First-principles data

We ran DFT (r2SCAN) on a (11-20) slab of hexagonal praseodymium nickel mercury hydride (PrNiHgH2) in #194 (spin polarisation off) and found that its WF is 3.53 eV.
When a (10-10) slab of hexagonal barium antimonide (Ba2Sb) in #194 is calculated with r2SCAN+rVV10, the WF is 2.63 eV.
We ran DFT (PBE) on a (211) slab of tetragonal Au-Pb compound AuPb2 in #140 and found that its WF is 3.90 eV.
When a (0001) slab of hexagonal calcium copper phosphide (CaCuP) in #194 is calculated with r2SCAN+rVV10, the WF is 2.23 eV.
We ran r2SCAN+rVV10 on a (102) slab of tetragonal thorium platinum germanide (ThPt2Ge2) in #129 and found that its WF is 4.22 eV.
When a (001) slab of orthorhombic potassium lanthanum indium nitride (KLa5In2N2) in #51 is calculated with DFT (PBE), the WF is 2.04 eV.
We ran DFT (r2SCAN) on the (100) surface of Rh3Te2 in Cmcm and found that its WF is 4.73 eV.
When a (11-20) slab of hexagonal barium copper silicide (BaCuSi) in #194 is calculated with DFT (PBE), the WF is 2.86 eV.
We ran DFT (PBE) on a (101) slab of tetragonal Th-Ni compound Th2Ni in #140 (spin polarisation off) and found that its WF is 3.08 eV.
When a (10-10) slab of hexagonal Mg-Au compound MgAu3 in #194 is calculated with DFT (r2SCAN), the WF is 4.85 eV.
When the (110) surface of BaSi2 in P4332 is calculated with DFT (PBE), the WF is 2.32 eV.
When a (331) slab of cubic La-Sc-Mg compound La2ScMg in #225 is calculated with DFT (PBE), the WF is 3.10 eV.
We ran DFT (r2SCAN) on a (100) slab of orthorhombic Li-Ba-Pt compound LiBaPt in #62 and found that its WF is 2.21 eV.
We ran r2SCAN+rVV10 on a (0001) slab of hexagonal cesium iridium germanide (CsIr3Ge5) in #191 and found that its WF is 2.35 eV.
We ran DFT (PBE) on a (111) slab of B2 ScPt and found that its WF is 3.56 eV.
We ran DFT (PBE) on the (111) surface of γ′-Ni3Al in Pm-3m and found that its WF is 4.80 eV.